Computed values

compound & space group & case & theory & remark & result \\
\hline
wurtzite ZnO & - & Re$_{Zn}$ defect, spin-polarized, total moment 2 μB at charge state +3 and 3 μB at charge state +2 & HISS + one-dimensional multiphonon theory with HSE06 coupling & the repulsion is overstated; such values missed their lab check badly, and real capture can be far faster & hole capture cross section by direct multiphonon emission at 300 K for the defect in charge state +2 5.2e-23 cm² \\
α-Al2O3 & R-3c & interstitial Ta, net spin 1 μB at charge 0 and 2 μB at charge -1, in a metastable form at charge 0 & r²SCAN + one-dimensional multiphonon theory with HSE06 coupling & one charge is never the lowest (negative U); the spin is unsure; one vibration describes it poorly; from an extrapolated curve; such values missed their lab check badly, and real capture can be far faster & direct MPE electron capture cross section at 300 K (initial charge 0) 4.9e-23 cm² \\
HfZrO4 & Pc & Ag on Hf's site, net spin 1 μB at charge 0 and 0 μB at charge -1 & DD-r²SCAN + one-dimensional multiphonon theory with HSE06 coupling & the host also self-traps holes; from an extrapolated curve; near or past the s-wave limit, so it only shows fast capture; such values missed their lab check badly, and real capture can be far faster & hole capture cross section by direct multiphonon emission at 300 K for the defect in charge state -1 4e-14 cm² \\
4H-SiC & P63mc & Al on Si's site next to interstitial F, on the hexagonal site of Si, net spin 1 μB at charge -1 and 0 μB at charge -2 & HSE06 + one-dimensional multiphonon theory & one charge is never the lowest (negative U); the pair isn't bound at some charges; such values missed their lab check badly, and real capture can be far faster & direct MPE electron capture cross section at 300 K (initial charge -1) 1.6e-19 cm²; direct MPE electron capture cross section at 150 K (initial charge -1) 1.2e-20 cm²; direct MPE electron capture cross section at 450 K (initial charge -1) 7.4e-19 cm²; direct multiphonon electron capture coefficient at 300 K for the defect in charge state -1 3.1e-12 cm³/s; local Arrhenius activation energy of the electron-capture cross-section σ$_n$ at about 300 K, trap charge -1 before capture 0.10 eV \\
tetragonal GeO$_2$ & - & Ir$_{Ge}$ defect, spin-polarized, total moment 2 μB at charge state +1 and 1 μB at charge state 0 & DD-r²SCAN + one-dimensional multiphonon theory with HSE06 coupling & other routes probably dominate; depends on where the coupling is taken; such values missed their lab check badly, and real capture can be far faster & hole capture cross section by direct multiphonon emission at 300 K for the defect in charge state 0 1.6e-22 cm² \\
β-Ga$_2$O$_3$ & - & Li$_{Ga}$–V$_{O}$ pair, mean bond lengths 1.84 Å to the 4 O neighbours of the Ga site and 1.91 Å to the 3 Ga neighbours of the O site, net magnetization 1 μB at charge +1 and 0 μB at charge 0 & HISS + one-dimensional multiphonon theory with HSE06 coupling & the host also self-traps holes; from an extrapolated curve; such values missed their lab check badly, and real capture can be far faster & hole capture cross section by direct multiphonon emission at 300 K for the defect in charge state 0 8.6e-15 cm² \\
alpha-quartz SiO$_2$ & - & N$_{O}$–H$_{i}$ pair, spin-polarized, total moment 1 μB at charge state +1 and 0 μB at charge state 0 & HSE06 + one-dimensional multiphonon theory & such values missed their lab check badly, and real capture can be far faster & hole capture cross section by direct multiphonon emission at 300 K for the defect in charge state 0 5.7e-16 cm²; hole capture cross section by direct multiphonon emission at 150 K for the defect in charge state 0 8.5e-16 cm²; hole capture cross section by direct multiphonon emission at 450 K for the defect in charge state 0 4.3e-16 cm²; nonradiative hole capture coefficient at 300 K, direct multiphonon emission, for a centre initially in charge state 0 3.2e-09 cm³/s; activation energy of the hole capture cross section near 300 K for charge state 0 -0.02 eV \\
zinc blende GaAs & F-43m, No. 216 & Ga$_{As}$ defect, spin-polarized, total moment 1 μB at charge state -1 and 0 μB at charge state -2 & HISS + one-dimensional multiphonon theory with HSE06 coupling & such values missed their lab check badly, and real capture can be far faster & direct MPE electron capture cross section at 300 K (initial charge -1) 4.6e-20 cm² \\
diamond cubic Si & Fd-3m, No. 227 & Au$_{Si}$–Bi$_{Si}$ pair, spin-polarized, total moment 3 μB at charge state +1 and 2 μB at charge state 0, not the lowest-energy structure but a metastable one at charge state 0 & HSE06 + one-dimensional multiphonon theory & the spin is unsure; such values missed their lab check badly, and real capture can be far faster & hole capture cross section by direct multiphonon emission at 300 K for the defect in charge state 0 3.1e-15 cm²; hole capture cross section by direct multiphonon emission at 150 K for the defect in charge state 0 1.1e-15 cm²; hole capture cross section by direct multiphonon emission at 450 K for the defect in charge state 0 4.2e-15 cm²; nonradiative hole capture coefficient at 300 K, direct multiphonon emission, for a centre initially in charge state 0 4.8e-08 cm³/s; activation energy of the hole capture cross section near 300 K for charge state 0 0.03 eV \\
A-La$_2$O$_3$ & - & Sn$_{La}$ defect, spin-polarized, total moment 1 μB at charge state 0 and 0 μB at charge state -1 & DD-r²SCAN + one-dimensional multiphonon theory with HSE06 coupling & one charge is never the lowest (negative U); other routes probably dominate; such values missed their lab check badly, and real capture can be far faster & direct MPE electron capture cross section at 300 K (initial charge 0) 1.2e-23 cm² \\
2H-WSe$_2$ & - & Re$_{W}$ defect, spin-polarized, total moment 0 μB at charge state +1 and 1 μB at charge state 0 & r²SCAN + one-dimensional multiphonon theory with HSE06 coupling & from an extrapolated curve; other routes probably dominate; such values missed their lab check badly, and real capture can be far faster & hole capture cross section by direct multiphonon emission at 300 K for the defect in charge state 0 1.4e-22 cm² \\
wurtzite GaN & P6$_3$mc, No. 186 & Li$_{Ga}$–Zn$_{Ga}$ pair, spin-polarized, total moment 1 μB at charge state 0 and 2 μB at charge state -1, not the lowest-energy structure but a metastable one at charge state -1 & DD-r²SCAN + one-dimensional multiphonon theory with HSE06 coupling & from an extrapolated curve; such values missed their lab check badly, and real capture can be far faster & direct MPE electron capture cross section at 300 K (initial charge 0) 2.8e-14 cm² \\
cubic Y2O3 & Ia-3 & Zn on Y's site, on the Y site with 6 O neighbours at a mean 2.28 Å, net spin 1 μB at charge -2 and 0 μB at charge -3 & HISS + one-dimensional multiphonon theory with HSE06 coupling & it has rearranged away from the named sites; one charge is never the lowest (negative U); such values missed their lab check badly, and real capture can be far faster & direct MPE electron capture cross section at 300 K (initial charge -2) 2.6e-20 cm² \\
tetragonal SrTiO3 & I4/mcm & Os on Ti's site, net spin 1 μB at charge +3 and 2 μB at charge +2 & HSE06 + one-dimensional multiphonon theory & the carrier changes its orbital on the way; depends on the cell's size; may include a distortion of the host itself; from an extrapolated curve; other routes probably dominate; such values missed their lab check badly, and real capture can be far faster & direct MPE electron capture cross section at 300 K (initial charge +3) 1.8e-20 cm²; direct MPE electron capture cross section at 150 K (initial charge +3) 8.6e-21 cm²; direct MPE electron capture cross section at 450 K (initial charge +3) 6.4e-20 cm²; direct multiphonon electron capture coefficient at 300 K for the defect in charge state +3 2.1e-13 cm³/s; local Arrhenius activation energy of the electron-capture cross-section σ$_n$ at about 300 K, trap charge +3 before capture 0.06 eV \\
monoclinic HfO2 & P21/c & W on Hf's site next to a vacancy of O, on the O site with 3 Hf neighbours at a mean 2.08 Å, net spin 1 μB at charge +3 and 2 μB at charge +2 & r²SCAN + one-dimensional multiphonon theory with HSE06 coupling & the spin is unsure; the pair isn't bound at some charges; the host also self-traps holes; the repulsion is overstated; such values missed their lab check badly, and real capture can be far faster & hole capture cross section by direct multiphonon emission at 300 K for the defect in charge state +2 3.7e-24 cm² \\
rutile SnO$_2$ & - & In$_{Sn}$ defect, spin-polarized, total moment 1 μB at charge state 0 and 0 μB at charge state -1 & HSE06 + one-dimensional multiphonon theory & other routes probably dominate; such values missed their lab check badly, and real capture can be far faster & direct MPE electron capture cross section at 300 K (initial charge 0) 2.4e-22 cm²; direct MPE electron capture cross section at 150 K (initial charge 0) 3.8e-23 cm²; direct MPE electron capture cross section at 450 K (initial charge 0) 8.5e-22 cm²; direct multiphonon electron capture coefficient at 300 K for the defect in charge state 0 5.8e-15 cm³/s; local Arrhenius activation energy of the electron-capture cross-section σ$_n$ at about 300 K, trap charge 0 before capture 0.08 eV \\
zinc-blende GaP & F-43m & Cl on P's site, net spin 1 μB at charge +1 and 0 μB at charge 0 & HISS + one-dimensional multiphonon theory with HSE06 coupling & one charge is never the lowest (negative U); one vibration describes it poorly; from an extrapolated curve; such values missed their lab check badly, and real capture can be far faster & hole capture cross section by direct multiphonon emission at 300 K for the defect in charge state 0 5.2e-15 cm² \\
β-Si$_3$N$_4$ & - & Ge$_{Si}$–P$_{Si}$ pair, spin-polarized, total moment 0 μB at charge state +1 and 1 μB at charge state 0 & r²SCAN + one-dimensional multiphonon theory with HSE06 coupling & one charge is never the lowest (negative U); such values missed their lab check badly, and real capture can be far faster & hole capture cross section by direct multiphonon emission at 300 K for the defect in charge state 0 2.5e-23 cm² \\
B1 MgO & - & C$_{O}$ defect, spin-polarized, total moment 3 μB at charge state +1 and 2 μB at charge state 0 & DD-r²SCAN + one-dimensional multiphonon theory with HSE06 coupling & the carrier changes its orbital on the way; such values missed their lab check badly, and real capture can be far faster & hole capture cross section by direct multiphonon emission at 300 K for the defect in charge state 0 8.8e-24 cm² \\
zinc-blende InP & F-43m & Bi on In's site, net spin 0 μB at charge +2 and 1 μB at charge +1 & HSE06 + one-dimensional multiphonon theory & from an extrapolated curve; other routes probably dominate; such values missed their lab check badly, and real capture can be far faster & direct MPE electron capture cross section at 300 K (initial charge +2) 2.9e-21 cm²; direct MPE electron capture cross section at 150 K (initial charge +2) 1.4e-23 cm²; direct MPE electron capture cross section at 450 K (initial charge +2) 1.2e-19 cm²; direct multiphonon electron capture coefficient at 300 K for the defect in charge state +2 1.2e-13 cm³/s; local Arrhenius activation energy of the electron-capture cross-section σ$_n$ at about 300 K, trap charge +2 before capture 0.24 eV \\
diamond-cubic Ge & - & V$_{Ge}$–V$_{Ge}$ pair, spin-polarized, total moment 2 μB at charge state -2 and 1 μB at charge state -3 & HSE06 + one-dimensional multiphonon theory & the spin is unsure; a lower electronic state was found; less sure for a partly filled level; from an extrapolated curve; other routes probably dominate; such values missed their lab check badly, and real capture can be far faster & direct MPE electron capture cross section at 300 K (initial charge -2) 2.5e-19 cm²; direct MPE electron capture cross section at 150 K (initial charge -2) 4.7e-22 cm²; direct MPE electron capture cross section at 450 K (initial charge -2) 3.6e-18 cm²; direct multiphonon electron capture coefficient at 300 K for the defect in charge state -2 6.4e-12 cm³/s; local Arrhenius activation energy of the electron-capture cross-section σ$_n$ at about 300 K, trap charge -2 before capture 0.20 eV \\
HfSiO$_4$ & I4$_1$/amd, No. 141 & Fe$_{Hf}$ defect, spin-polarized, total moment 7 μB at charge state +1 and 6 μB at charge state 0, not the lowest-energy structure but a metastable one at charge state +1 & HISS + one-dimensional multiphonon theory with HSE06 coupling & the spin is unsure; from an extrapolated curve; near or past the s-wave limit, so it only shows fast capture; such values missed their lab check badly, and real capture can be far faster & hole capture cross section by direct multiphonon emission at 300 K for the defect in charge state 0 1.5e-14 cm² \\
wurtzite AlN & - & Ir$_{Al}$ defect, spin-polarized, total moment 3 μB at charge state -1 and 2 μB at charge state -2 & HSE06 + one-dimensional multiphonon theory & the carrier changes its orbital on the way; from an extrapolated curve; such values missed their lab check badly, and real capture can be far faster & direct MPE electron capture cross section at 300 K (initial charge -1) 4.2e-17 cm²; direct MPE electron capture cross section at 150 K (initial charge -1) 8.7e-18 cm²; direct MPE electron capture cross section at 450 K (initial charge -1) 8.2e-17 cm²; direct multiphonon electron capture coefficient at 300 K for the defect in charge state -1 9e-10 cm³/s; local Arrhenius activation energy of the electron-capture cross-section σ$_n$ at about 300 K, trap charge -1 before capture 0.05 eV \\
monoclinic ZrO2 & P21/c & interstitial C, net spin 0 μB at charge 0 and 1 μB at charge -1, in a metastable form at charge 0 & HISS + one-dimensional multiphonon theory with HSE06 coupling & one charge is never the lowest (negative U); a lower electronic state was found; such values missed their lab check badly, and real capture can be far faster & direct MPE electron capture cross section at 300 K (initial charge 0) 6.2e-15 cm² \\
rutile TiO$_2$ & P4$_2$/mnm, No. 136 & Tc$_{Ti}$ defect, spin-polarized, total moment 2 μB at charge state +1 and 3 μB at charge state 0 & HSE06 + one-dimensional multiphonon theory & depends on the cell's size; other routes probably dominate; such values missed their lab check badly, and real capture can be far faster & direct MPE electron capture cross section at 300 K (initial charge +1) 1.8e-20 cm²; direct MPE electron capture cross section at 150 K (initial charge +1) 7.9e-21 cm²; direct MPE electron capture cross section at 450 K (initial charge +1) 4.2e-20 cm²; direct multiphonon electron capture coefficient at 300 K for the defect in charge state +1 2.3e-13 cm³/s; local Arrhenius activation energy of the electron-capture cross-section σ$_n$ at about 300 K, trap charge +1 before capture 0.05 eV \\
InGaZnO$_4$ & P2/m, No. 10 & V$_{In}$–H$_{i}$ pair, cation-ordered model, 6-fold O-coordinated In site, mean neighbour distance 2.19 Å, spin moment 2 μB at charge +2 and 1 μB at charge +1 & HISS + one-dimensional multiphonon theory with HSE06 coupling & the same atoms are lower as another defect; one vibration describes it poorly; other routes probably dominate; such values missed their lab check badly, and real capture can be far faster & hole capture cross section by direct multiphonon emission at 300 K for the defect in charge state +1 1.9e-22 cm² \\
c-In$_2$O$_3$ & - & Hg$_{In}$ defect, 6-fold O-coordinated In site, mean distance 2.19 Å, total magnetic moment 0 μB for q = +1 and 1 μB for q = 0 & HSE06 + one-dimensional multiphonon theory & other routes probably dominate; depends on where the coupling is taken; such values missed their lab check badly, and real capture can be far faster & direct MPE electron capture cross section at 300 K (initial charge +1) 1.6e-21 cm²; direct MPE electron capture cross section at 150 K (initial charge +1) 1.6e-21 cm²; direct MPE electron capture cross section at 450 K (initial charge +1) 1.8e-21 cm²; direct multiphonon electron capture coefficient at 300 K for the defect in charge state +1 3.9e-14 cm³/s; local Arrhenius activation energy of the electron-capture cross-section σ$_n$ at about 300 K, trap charge +1 before capture 0.01 eV \\
rhombohedral perovskite LaAlO$_3$ & - & vanadium atom occupying an aluminum lattice site, spin-polarized, total moment 1 μB at charge state +1 and 2 μB at charge state 0 & HSE06 + one-dimensional multiphonon theory & from an extrapolated curve; depends on where the coupling is taken; such values missed their lab check badly, and real capture can be far faster & hole capture cross section by direct multiphonon emission at 300 K for the defect in charge state 0 4.9e-22 cm²; hole capture cross section by direct multiphonon emission at 150 K for the defect in charge state 0 7e-23 cm²; hole capture cross section by direct multiphonon emission at 450 K for the defect in charge state 0 4.8e-21 cm²; nonradiative hole capture coefficient at 300 K, direct multiphonon emission, for a centre initially in charge state 0 3.5e-15 cm³/s; activation energy of the hole capture cross section near 300 K for charge state 0 0.12 eV \\
sphalerite ZnSe & - & V$_{Se}$ defect, spin-polarized, total moment 1 μB at charge state +1 and 0 μB at charge state 0 & HSE06 + one-dimensional multiphonon theory & one charge is never the lowest (negative U); one vibration describes it poorly; from an extrapolated curve; other routes probably dominate; such values missed their lab check badly, and real capture can be far faster & hole capture cross section by direct multiphonon emission at 300 K for the defect in charge state 0 1.2e-15 cm²; hole capture cross section by direct multiphonon emission at 150 K for the defect in charge state 0 9.1e-16 cm²; hole capture cross section by direct multiphonon emission at 450 K for the defect in charge state 0 1.1e-15 cm²; nonradiative hole capture coefficient at 300 K, direct multiphonon emission, for a centre initially in charge state 0 1.5e-08 cm³/s; activation energy of the hole capture cross section near 300 K for charge state 0 0.00 eV \\